DFT results

According to DFT-PBEsol, S substituting for N (next to 3 In and 3 Sc) in Sc3InN4 (R-3m) (1 in 16) has a substitution energy of 1.22 eV.

According to DFT-r2SCAN, a Cd_In center (next to 10 In and 2 Sn) in In3Sn (Cmmm, No. 65) (substituted fraction x = 1/24) (remark: doubtful: it includes the strain energy of another functional's geometry) has a substitution energy of 0.05 eV.

According to PET-OMat-S (machine-learned potential), Ge substituting for Al (next to 6 Al and 6 Ta) in Ti3Ta3Al2C4 (P3m1) (1 in 8) has a substitution energy of 0.11 eV.

According to MACE-MPA-0 (machine-learned potential), an O_N center in Ti3CN2 (P-3m1, No. 164) (substituted fraction x = 1/8) has a substitution energy of -1.84 eV.

At the DFT-PBEsol level, a Cl_P center (site 7 of 8) in YTh3P8 (Pm, No. 6) (substituted fraction x = 1/16) shows a substitution energy of -2.04 eV.

According to PET-OMat-S (machine-learned potential), a Si_Ga center in ordered Ga0.4Al0.6Sb (C2, No. 5) (substituted fraction x = 1/6) has a substitution energy of 1.03 eV.

According to DFT-PBE, Cd substituting for B in BTaO4 (I41/amd) (1 in 6) (remark: doubtful: it includes the strain energy of another functional's geometry) has a substitution energy of 9.33 eV.

According to rVV10, Zn substituting for Sb (next to 6 Se) in GeSb2Se2Te2 (R3m) (1 in 8) has a substitution energy of -0.14 eV.

At the DFT-PBEsol level, a Cu_Cd center in CdZn5STe5 (P3m1, No. 156) (substituted fraction x = 1/4) shows a substitution energy of 0.60 eV.

According to DFT-PBE, a N_S center in ordered Cd0.5Zn0.5S0.5Se0.5 (P3m1, No. 156) (ε_biaxial = -1%, strain plane (0001) in the ordered-cell basis, doping level 1/9) has a substitution energy of 3.37 eV.

At the revPBE level, a Bi_Ge center in ordered Ge1.5Si1.5N4 (P-6, No. 174) (substituted fraction x = 1/6) (remark: doubtful: it includes the strain energy of another functional's geometry) shows a substitution energy of 5.00 eV.

According to DFT-PBE, a W_Mo center in TiMoN2 (P6_3/mmc, No. 194) (substituted fraction x = 1/8) has a substitution energy of 0.22 eV.

According to DFT-r2SCAN, a Si_Ga center (site 1 of 4) in ordered GaTe0.5Se0.25S0.25 (P3m1, No. 156) (substituted fraction x = 1/16) (remark: doubtful: it includes the strain energy of another functional's geometry) has a substitution energy of 1.64 eV.

At the DFT-PBEsol level, Zn incorporated on the B sublattice in AlBN₂ (Pmc2₁) (1 in 16) shows a substitution energy of 3.55 eV.

At the PET-MAD-S 1.6 (machine-learned potential) level, an Al_Si center (site 3 of 3) in PbSiC2 (P3m1, No. 156) (substituted fraction x = 1/12) shows a substitution energy of 0.09 eV.

According to DFT (LDA), a Ba_Sr center in SrZrB4C4 (P4/m, No. 83) (substituted fraction x = 1/4) (remark: doubtful: it includes the strain energy of another functional's geometry) has a substitution energy of 1.37 eV.

At the DFT-PBEsol level, a Sn_Ge center in ordered Ge0.125Si0.875 (P3m1, No. 156) (substituted fraction x = 1/4) shows a substitution energy of 0.64 eV.

At the PET-OMat-S (machine-learned potential) level, a Pd_Co center in C15 TaCo2 (substituted fraction x = 1/16) shows a substitution energy of 0.36 eV.

According to DFT-r2SCAN, a Si_N center (site 1 of 3) in Sc4AlInN6 (C2, No. 5) (substituted fraction x = 1/24) (remark: doubtful: it includes the strain energy of another functional's geometry) has a substitution energy of 7.20 eV.

At the DFT-PBE level, a Ga_Ge center in magnesium germanium phosphide (Pna2_1, No. 33) (substituted fraction x = 1/8) shows a substitution energy of 0.32 eV.

According to DFT-PBE, a P_Se center in ordered ZnS0.5Se0.5 (P-4m2, No. 115) (-0.8% biaxial strain in the (001) plane, 1/8 doping) (remark: doubtful: it includes the strain energy of another functional's geometry) has a substitution energy of 1.81 eV.

At the DFT (LDA) level, a Cd_Ga center in GaAlAsBi (R3m, No. 160) (substituted fraction x = 1/7) shows a substitution energy of 0.59 eV.

At the DFT-r2SCAN level, a Hg_Cu center in ordered CuAl0.5Ga0.5O2 (P-3m1, No. 164) (substituted fraction x = 1/8) (remark: doubtful: it includes the strain energy of another functional's geometry) shows a substitution energy of 2.06 eV.

At the DFT-PBE level, a La_Zr center in ordered BaZr0.5Ti0.5O3 (P4mm, No. 99) (substituted fraction x = 1/4) (remark: doubtful) shows a substitution energy of 3.59 eV.

At the DFT-PBE level, a S_As center (site 3 of 3) in Al6PAs3Sb2 (P1, No. 1) (substituted fraction x = 1/6) shows a substitution energy of 0.26 eV.

According to optB88-vdW, a W_Ti center in SiTiN2 (R-3m, No. 166) (substituted fraction x = 1/7) (remark: doubtful: it includes the strain energy of another functional's geometry) has a substitution energy of 3.18 eV.

At the MACE-MPA-0+D3(BJ) (machine-learned potential) level, an Al_In center (site 3 of 3) in ordered In0.75Ga0.25S (P3m1, No. 156) (substituted fraction x = 1/12) shows a substitution energy of -0.52 eV.

At the DFT-PBEsol level, Y substituting for Sr in SrAl4 (I4/mmm) (1 in 5) shows a substitution energy of 0.18 eV.

According to PBE+rVV10L, In substituting for Zr (next to 3 S and 3 Se) in ZrSSe (P1) (1 in 12) (remark: doubtful: it includes the strain energy of another functional's geometry) has a substitution energy of 4.04 eV.

At the DFT-PBEsol level, a N_S center (site 2 of 3) in Ti5S8 (C2/m, No. 12) (substituted fraction x = 1/16) shows a substitution energy of 0.70 eV.

According to DFT-PBE, Na substituting for Li (site 1 of 2) in Li2TaNbO6 (R3) (1 in 8) has a substitution energy of 0.74 eV.

According to DFT-PBE, an Al_Si center in silica (R32, No. 155) (substituted fraction x = 1/9) has a substitution energy of 2.39 eV.